Calculated properties

heavily zirconium-doped GaAs (F-43m, 1.4×10²¹ dopant atoms/cm³ on 6.25% of the gallium sites) (without spin-orbit coupling, periodic arrangement of neutral dopant atoms, undoped bulk r2SCAN cell dimensions) was studied in HSE06 on r²SCAN geometries (remark: not checked against measurements), where its mean energy of the second-lowest majority-spin Zr d level in the conduction band above the valence band edge equals 2.66 eV, its onset of the second-lowest majority-spin Zr d-derived conduction-band level above the VBM equals 2.64 eV, its E_top of the second-lowest majority-spin Zr d conduction-band level − E_VBM equals 2.71 eV, its filling of the second-lowest majority-spin Zr d level in the conduction band equals 0.0 % and its share on Zr of the second-lowest majority-spin Zr d level in the conduction band equals 33 %.